vdW-DF2 run on Ir(acac)3 adsorbed on bare Ir(111), non-dissociative adsorption, θ = 0.63 nm⁻² finished: shortest bond from adsorbate O to surface Ir = 2.10 Å